We ran r2SCAN meta-GGA on Ba2Ag15Sn2 (R-3m) and found that its ħω_p (intraband, unscreened) is 3.67 eV, its minimum Drude plasma frequency over polarization directions is 3.34 eV, its lowest plasmon energy is 7.83 eV, its plasmonic FOM (−Re ε/Im ε) at 633 nm is 1.2, its absorptance averaged over the solar spectrum in the opaque limit is 27 % and its visible transmittance T<sub>vis</sub> at a film thickness of 10 nm is 35 %.

When La<sub>2</sub>Zn<sub>3</sub>In<sub>2</sub> (C2/m, no. 12) is calculated with r2SCAN meta-GGA, the ħω_p (intraband, unscreened) is 3.67 eV, the minimum Drude plasma frequency over polarization directions is 3.36 eV, the lowest plasmon energy is 12.01 eV, the plasmonic FOM (−Re ε/Im ε) at 633 nm is 0.05, the absorptance averaged over the solar spectrum in the opaque limit is 42 % and the visible transmittance T<sub>vis</sub> at a film thickness of 10 nm is 22 %.

When HfGe (Fm-3m, no. 225) is calculated with r2SCAN meta-GGA, the ħω_p (intraband, unscreened) is 3.27 eV, the lowest plasmon energy is 18.43 eV, the absorptance averaged over the solar spectrum in the opaque limit is 48 %, the visible transmittance T<sub>vis</sub> at a film thickness of 10 nm is 25 % and the mean imaginary dielectric constant ε₂ due to interband transitions at wavelengths of 800 to 2500 nm is 28.

We ran r2SCAN meta-GGA on Ce3Ir2B2N3 (I4/mmm) and found that its ħω_p (intraband, unscreened) is 2.42 eV, its minimum Drude plasma frequency over polarization directions is 1.67 eV, its lowest plasmon energy is 12.50 eV, its absorptance averaged over the solar spectrum in the opaque limit is 58 %, its visible transmittance T<sub>vis</sub> at a film thickness of 10 nm is 39 % and its width of the photon-energy range with hyperbolic dispersion is 0.00 eV.

When ErMo6S8 (R-3) is calculated with r2SCAN meta-GGA, the ħω_p (intraband, unscreened) is 1.49 eV, the minimum Drude plasma frequency over polarization directions is 0.99 eV, the lowest plasmon energy is 21.81 eV, the absorptance averaged over the solar spectrum in the opaque limit is 60 %, the visible transmittance T<sub>vis</sub> at a film thickness of 10 nm is 24 % and the width of the photon-energy range with hyperbolic dispersion is 0.00 eV.

When VNi<sub>9</sub>Al<sub>2</sub> (P4/mmm, no. 123) is calculated with r2SCAN meta-GGA, the ħω_p (intraband, unscreened) is 2.41 eV, the minimum Drude plasma frequency over polarization directions is 2.03 eV, the lowest plasmon energy is 13.35 eV, the plasmonic FOM (−Re ε/Im ε) at 633 nm is 0.33, the absorptance averaged over the solar spectrum in the opaque limit is 33 % and the visible transmittance T<sub>vis</sub> at a film thickness of 10 nm is 13 %.

We ran r2SCAN meta-GGA on NbNi<sub>6</sub>Te<sub>2</sub> (I4mm, no. 107) and found that its ħω_p (intraband, unscreened) is 3.01 eV, its minimum Drude plasma frequency over polarization directions is 2.01 eV, its lowest plasmon energy is 16.83 eV, its plasmonic FOM (−Re ε/Im ε) at 633 nm is 0.02, its absorptance averaged over the solar spectrum in the opaque limit is 41 % and its visible transmittance T<sub>vis</sub> at a film thickness of 10 nm is 20 %.

When ScIrGa<sub>5</sub> (P4/mmm, no. 123) is calculated with r2SCAN meta-GGA, the ħω_p (intraband, unscreened) is 5.04 eV, the minimum Drude plasma frequency over polarization directions is 4.30 eV, the lowest plasmon energy is 15.12 eV, the absorptance averaged over the solar spectrum in the opaque limit is 41 %, the visible transmittance T<sub>vis</sub> at a film thickness of 10 nm is 22 % and the width of the photon-energy range with hyperbolic dispersion is 0.00 eV.

When Ta4CoRh (P4/mcc) is calculated with r2SCAN meta-GGA, the ħω_p (intraband, unscreened) is 3.05 eV, the minimum Drude plasma frequency over polarization directions is 2.90 eV, the lowest plasmon energy is 17.94 eV, the plasmonic FOM (−Re ε/Im ε) at 633 nm is 0.13, the absorptance averaged over the solar spectrum in the opaque limit is 37 % and the visible transmittance T<sub>vis</sub> at a film thickness of 10 nm is 17 %.

We ran r2SCAN meta-GGA on La<sub>2</sub>Ni<sub>6</sub>Al (P-3m1, no. 164) and found that its ħω_p (intraband, unscreened) is 3.36 eV, its minimum Drude plasma frequency over polarization directions is 3.16 eV, its lowest plasmon energy is 12.66 eV, its plasmonic FOM (−Re ε/Im ε) at 633 nm is 0.09, its absorptance averaged over the solar spectrum in the opaque limit is 41 % and its visible transmittance T<sub>vis</sub> at a film thickness of 10 nm is 22 %.

When Sc<sub>2</sub>BiS (R-3m, no. 166) is calculated with r2SCAN meta-GGA, the ħω_p (intraband, unscreened) is 3.62 eV, the minimum Drude plasma frequency over polarization directions is 2.28 eV, the lowest plasmon energy is 17.17 eV, the absorptance averaged over the solar spectrum in the opaque limit is 53 %, the visible transmittance T<sub>vis</sub> at a film thickness of 10 nm is 29 % and the width of the photon-energy range with hyperbolic dispersion is 0.06 eV.

When Ti2Rh2Cu2InAl (P-4m2) is calculated with r2SCAN meta-GGA, the ħω_p (intraband, unscreened) is 3.44 eV, the minimum Drude plasma frequency over polarization directions is 3.35 eV, the lowest plasmon energy is 14.54 eV, the absorptance averaged over the solar spectrum in the opaque limit is 47 %, the visible transmittance T<sub>vis</sub> at a film thickness of 10 nm is 26 % and the width of the photon-energy range with hyperbolic dispersion is 0.00 eV.

We ran r2SCAN meta-GGA on Ta<sub>2</sub>V<sub>3</sub>Ge (P6<sub>3</sub>/mmc, no. 194) and found that its ħω_p (intraband, unscreened) is 3.16 eV, its minimum Drude plasma frequency over polarization directions is 2.88 eV, its lowest plasmon energy is 9.75 eV, its plasmonic FOM (−Re ε/Im ε) at 633 nm is 0.10, its absorptance averaged over the solar spectrum in the opaque limit is 40 % and its visible transmittance T<sub>vis</sub> at a film thickness of 10 nm is 19 %.

When TiNbCAs (P63mc) is calculated with r2SCAN meta-GGA, the ħω_p (intraband, unscreened) is 2.66 eV, the lowest plasmon energy is 21.29 eV, the absorptance averaged over the solar spectrum in the opaque limit is 45 %, the visible transmittance T<sub>vis</sub> at a film thickness of 10 nm is 25 %, the width of the photon-energy range with hyperbolic dispersion is 0.00 eV and the mean imaginary dielectric constant ε₂ due to interband transitions at wavelengths of 800 to 2500 nm is 40.

We ran r2SCAN meta-GGA on MgRh5Al6 (Immm) and found that its ħω_p (intraband, unscreened) is 3.84 eV, its minimum Drude plasma frequency over polarization directions is 3.52 eV, its lowest plasmon energy is 19.73 eV, its plasmonic FOM (−Re ε/Im ε) at 633 nm is 0.34, its absorptance averaged over the solar spectrum in the opaque limit is 43 % and its visible transmittance T<sub>vis</sub> at a film thickness of 10 nm is 42 %.

When BaPdIn<sub>2</sub>Sn (I4mm, no. 107) is calculated with r2SCAN meta-GGA, the ħω_p (intraband, unscreened) is 5.07 eV, the minimum Drude plasma frequency over polarization directions is 4.64 eV, the lowest plasmon energy is 11.24 eV, the plasmonic FOM (−Re ε/Im ε) at 633 nm is 0.11, the absorptance averaged over the solar spectrum in the opaque limit is 41 % and the visible transmittance T<sub>vis</sub> at a film thickness of 10 nm is 25 %.